Simulation summary

HSE06 hybrid DFT run on Zn4NiS5 (space group C2) finished: calculated Eg (direct) = 2.43 eV